DFT results

LDA on r2SCAN+rVV10 geometries predicts that a free-standing (101) slab of tetragonal (P42/nmc) Hf0.5Zr0.5O2 with 6 cation layers (indexed on a 3.6 × 3.6 × 5.2 Å cell, Hf and Zr in alternate planes, with 2 H2O taken up on each face, doped with 1 Sr for Hf and 1 O vacancy per 45 Å² cell, dopants in the middle layers) (remark: not checked against measurements) has a solution energy (taking up rock-salt SrO and giving off monoclinic HfO2) of -0.110 eV per Sr. PBEsol on r2SCAN+rVV10 geometries predicts that a (001) superlattice of anatase TiO2 and HfO2 (2 and 1 cation planes in turn, stress-free, space group C2/c, the ideal anatase cell's axes a ≤ b) (remark: not checked against measurements) has a mean Born effective charge of Ti along a of 6.20 e, a mean Born effective charge of Ti along b of 6.20 e, a mean Born effective charge of Ti along c of 5.19 e, a mean Born effective charge of Hf along a of 5.13 e, a mean Born effective charge of Hf along b of 5.13 e and a mean Born effective charge of Hf along c of 5.65 e. rev-vdW-DF2 gives Rh(CO)2* ⟶ Rh(CO)* + CO* on Al/Rh-terminated RhAl(110) with an Al(CH3) areal density of 5.9 per nm² (1.01 nm² cell) (remark: this method missed its lab check on clean surfaces' barriers; the layer rearranges into a higher form than its reference, and a lower one may exist; the saddle has no imaginary mode on a rigid slab) a reverse activation barrier from the separately adsorbed products of 1.18 eV. HSE06//r2SCAN+rVV10 predicts that one Pt atom adsorbed on Si(111) with each topmost Si atom capped by a single F (remark: the same calculation in r2SCAN+rVV10 missed its lab check on barriers; the adatom is metastable, as it's lower once it enters or rearranges the surface; it lies within the top layers, so is no ordinary adatom; the saddle lies beneath the surface; an idealized termination) has a hopping diffusion barrier in the easiest direction of 0.536 eV. DD-PBE0 on HSE06 geometries predicts that the complex formed by substitutional Ca on the Ga site and an interstitial Li atom in monoclinic gallium oxide (charge +1, spin 1/2, on the Ga site with 6 O at a mean 2.00 Å, about C1 symmetry, nucleus: Ga with 6 O at 1.94 to 2.07 Å, 2.07 Å from the atom with the most spin) has a quadrupole coupling eQVzz/h of ⁶⁹Ga of 17.1 MHz and a net spin on the atom (in its Voronoi cell) of -0.005 electrons. optB88-vdW//rev-vdW-DF2 gives the decomposition of surface-bound N2H4 to surface-bound NH2NH and H on Ru(10-15) with 8.9 coadsorbed O atoms per nm² (1.35 nm² cell) (remark: the same calculation in rev-vdW-DF2 missed its lab check on clean surfaces' barriers; the layer rearranges into a higher form than its reference, and a lower one may exist; the search may have missed a lower arrangement of the layer) an activation barrier from the adsorbed reactant of 1.43 eV, a reverse activation barrier from the separately adsorbed products of 0.74 eV and an energy of the transition state less that on the clean surface, both relative to the gas of 0.48 eV. r2SCAN meta-GGA gives a Ga atom (bonded to 4 O; 3.56 Å from the defect) at an O vacancy holding one H (charge -1; as H on metal; the missing O was bonded to 3 Ga and 1 Zn; nearest metals Ga at 1.5 Å, Ga at 1.8 Å, Zn at 2.2 Å, Ga at 2.4 Å and Zn at 3.4 Å) in amorphous In-Ga-Zn oxide (In:Ga:Zn = 1:4:1) (remark: such values missed their lab check; a learned potential made the glass; it may ionize in a larger cell; metals trap two of the electrons, and in HSE06 such forms are almost never as stable as charge +1) a quadrupole coupling C_Q of ⁷¹Ga of -10.0 MHz and a field-gradient asymmetry η of 0.79. HISS + one-dimensional multiphonon theory with HSE06 coupling gives In on Hf's site in HfO2 (Pca21) (net spin 0 μB at charge -1 and 1 μB at charge -2) (remark: one charge is never the lowest (negative U); from an extrapolated curve; such values missed their lab check badly, and real capture can be far faster) a direct multiphonon capture cross-section at 300 K (electron capture at charge -1) of 1.2e-20 cm². r2SCAN+rVV10 gives SiH2I2/monolayer WSe2, freestanding (coverage 0.66 per nm², intact) a net Bader charge on the adsorbate of 0.02 e and a vacuum level shift on adsorption of -0.08 eV. r2SCAN meta-GGA gives a free-standing 1.3 nm thick (110) film of Al3Sc (Pm-3m) (9 atomic layers, both faces Al-terminated, with 4.2 H atoms/nm² adsorbed in an ordered layer on the top face) (remark: this method missed its lab check on elements' work functions) a work function (mean of the top and bottom faces) of 4.07 eV. rev-vdW-DF2 predicts that HCHO adsorbed on the (111) face of rhodium with an existing adlayer of 1.9 acac/nm² (1.57 nm² cell, acac: acetylacetonate) (remark: this method missed its lab check on clean surfaces) has an adsorption energy (negative if bound) of -1.12 eV. HSE06 hybrid DFT predicts that polar orthorhombic HfO2 (space group Pca2_1) with 6.25% of the cations replaced by La and 3.12% of the anions replaced by H (stress-free, one quasi-random Hf30La2O62H2 cell) (remark: not checked against measurements) has a Hill bulk modulus of 204 GPa and a Hill shear modulus of 108 GPa.